Simulation summary

SrIr (R-3m) was studied in r2SCAN+rVV10, where its N(E$_{F}$) equals 0.73 per eV per atom.
Within DFT-r2SCAN, K2Ge(IO3)6 (R-3) is found to have an unsigned quadrupole coupling constant (QCC) of Ge of 0.936 MHz, a highest nuclear quadrupole resonance frequency of germanium of 0.156 MHz, an iodine electric field gradient (V$_{zz}$) of -57.2 ×10²¹ V/m², an asymmetry parameter η of the I EFG tensor of 0.39, an unsigned quadrupole coupling constant (QCC) of I of 952 MHz and a highest nuclear quadrupole resonance frequency of iodine of 278 MHz.
Within DFT-r2SCAN, AgBSe$_{2}$ (P2$_{1}$) is found to have an electron mass parallel to the b-axis of 0.37 m₀, an electron effective mass m$_{e}$* at 9° to [10−1] of 1.2 m₀ and a CB effective mass m$_{e}$* at 21° from the a* direction of 1.9 m₀.
Within DFT-r2SCAN, CaPdPtGa$_{5}$ (Imm2) is found to have an unsigned quadrupole coupling constant (QCC) of Pd of 36.5 MHz and a highest nuclear quadrupole resonance frequency of palladium of 9.71 MHz.
Within DFT-HSE06, CdSnGe$_{2}$Cl$_{8}$ (P-1) is found to have a calculated band gap E$_{g}$ of 3.34 eV.
CuAu3Zn4 (R-3m) was studied in DFT-r2SCAN, where its volume-specific absorption cross-section σ$_{abs}$/V of a small sphere in H₂O (400–700 nm) equals 19 μm²/μm³ and its volume-specific absorption cross-section σ$_{abs}$/V of a small sphere in H₂O (700–1350 nm) equals 0.98 μm²/μm³.
Within DFT-r2SCAN, TlCuScF$_{6}$ (C2) is found to have an electron effective mass m$_{e}$* at 4° to [101] of 13 m₀.
La$_{2}$IrTe (R3m) was studied in r2SCAN+rVV10 (remark: metallic, and in good metals electrons carry most of the heat), where its bulk-to-shear modulus ratio equals 2.67, its longitudinal acoustic velocity equals 3.53 km/s, its transverse sound velocity equals 1.77 km/s, its average sound speed v$_{avg}$ equals 1.98 km/s, its Debye temperature θ$_{D}$ equals 190 K and its minimum lattice thermal conductivity equals 0.41 W/(m K).
Within DFT-r2SCAN, triclinic Sn$_{2}$P$_{2}$O$_{7}$ is found to have an average net Bader charge per Sn atom of 1.53 e, an average net Bader charge per P atom of 3.88 e and an average net Bader charge per O atom of -1.54 e.
Ba$_{2}$NiPt$_{4}$Sn$_{3}$ (P-4m2) was studied in DFT-HSE06, where its calculated band gap E$_{g}$ equals 0.00 eV.
Ba$_{2}$Cu$_{2}$SeSF$_{2}$ (P4mm) was studied in DFT-r2SCAN, where its m$_{h}$ (∥ ab) equals 0.77 m₀.
Within DFT-HSE06, EuFe$_{4}$Cm$_{3}$O$_{12}$ (Pm) is found to have a calculated band gap E$_{g}$ of 2.36 eV.
Within r2SCAN+rVV10 shifted to the HSE06 gap, C8H6F8N4O8 (P21/c) is found to have a static refractive index n(0) of 1.56, an ion-clamped dielectric constant of 2.45, a n(589 nm) of 1.58, a double refraction at long wavelengths of 0.182, a double refraction for 589 nm light of 0.194 and an Abbe number V$_{d}$ of 51.
Within r2SCAN+rVV10, Cl3 Rb1 Sr1 (Pnma, no. 62) is found to have a m$_{e}$* of 0.43 m₀.
Within r2SCAN+rVV10, C$_{12}$H$_{14}$FeN$_{4}$O$_{6}$ (P-1) is found to have a bulk modulus B of 18 GPa.
Within r2SCAN+rVV10, Ag$_{3}$RuBr$_{6}$Cl$_{2}$ (C2/m) is found to have an unsigned quadrupole coupling constant (QCC) of Cl of 27.2 MHz and a highest nuclear quadrupole resonance frequency of chlorine of 14.4 MHz.